Simulation summary

Al5P2As3 (R3m) by PET-OMat-S (machine-learned potential) => mean atomic volume 22.4 Å³ per atom
Ag3Bi intermetallic (Pm-3m) by GGA-PBEsol => mean atomic volume 19.7 Å³ per atom
ordered Ge0.5Si0.5O2 (Cmmm), (001) plane strained biaxially by -1.5% by GGA-PBE => mean atomic volume 8.7 Å³ per atom
B4N2AsP (P1) by GGA-PBE => mean atomic volume 10.4 Å³ per atom
thorium ruthenium silicide (ThRu3Si2) (P6/mmm), (11-20) plane strained biaxially by +2% by PET-OMat-S (machine-learned potential) => mean atomic volume 17.0 Å³ per atom
LaYO3 (lanthanum yttrium oxide) (P3m1), (11-20) plane strained biaxially by -1.2% by GGA-PBE => εzz (z normal to the (11-20) plane) 1.242 %
ordered GaSb0.5As0.5 (P3m1) by r2SCAN+rVV10 => mean atomic volume 25.5 Å³ per atom
ZrIn intermetallic (Pm-3m) by GGA-PBEsol (remark: without LO-TO splitting) => top zone-centre optical mode 173 cm^-1